First-principles data

Formula, Space group, System, Method, Bulk modulus [GPa]
TaMoCo4, P-3m1, -, PBEsol, 275
CoCu3Al3, R3m, -, PET-OMat-S (machine-learned potential), 120
In2Al4As3Sb3, P3m1, -, PET-OMAD-S+D3(BJ) (machine-learned potential), 57
Ta2V, I4/mmm, -, r2SCAN, 197
Na2ScRuO6, Fm-3m, -, MACE-MPA-0 (machine-learned potential), 124
Sc2BiSbO8, Cmmm, -, PBEsol, 172
V2MoSi2, P4/mbm, on the lattice of Ta2MoSi2, r2SCAN, 121
KNiO6I, P312, -, r2SCAN, 64
Pd8Mn, I4/mmm, -, PBEsol, 192
AgTlBr2Cl2, Cm, -, PET-OMat-S+D3(BJ) (machine-learned potential), 19
CoPtAs, F-43m, at the lattice parameters of CoNiAs, PBEsol, 381
CsRbLi2Cd2Te4, C222, -, r2SCAN, 20
Ti4Zr4CN, C2/m, -, PET-OMat-S (machine-learned potential), 112
ScPdGa, P-6m2, -, PBEsol, 113
La2NdAg, I4/mmm, -, PET-OMat-S (machine-learned potential), 31
RbAlAsH, P6_3mc, at the lattice parameters of RbAlPH, PET-OMAD-S (machine-learned potential), 47
CdHg3Zn4S8, P3m1, -, SevenNet-0 (machine-learned potential), 57
B4NP2As, P3m1, -, GFN1-xTB (tight binding), 187
Na2BrI, R-3m, -, SevenNet-l3i5 (machine-learned potential), 17
double perovskite Cs2NaInCl6, -, -, PBEsol, 22
AcAgSO6, P312, -, MACE-MPA-0 (machine-learned potential), 101
Ca3Ga2O6, I4/mmm, -, MACE-MPA-0 (machine-learned potential), 125
TaCu, P4/nmm, -, r2SCAN, 187
Ir8Ni, I4/mmm, -, SevenNet-l3i5 (machine-learned potential), 329
In4PSb3, I-42m, at the lattice parameters of In4AsSb3, PET-OMAD-S (machine-learned potential), 40
Sc5RhPd4, P4/mmm, -, MACE-MPA-0 (machine-learned potential), 106
InGa2Al3P6, R3, at the lattice parameters of InGa2Al3As6, PET-MAD-S 1.6+D3(BJ) (machine-learned potential), 51
Zr6WSb2, P-62m, -, PBEsol, 121
Sc2Ag5, I4/mmm, -, MACE-MPA-0 (machine-learned potential), 68
AgCuZnSiTe4, I-4, -, PET-MAD-S 1.6 (machine-learned potential), 50
ZnBe2S3, Cc, -, PET-MAD-S 1.6 (machine-learned potential), 86
Ta4ZnGaC2, P-6m2, -, PET-OMAD-S (machine-learned potential), 182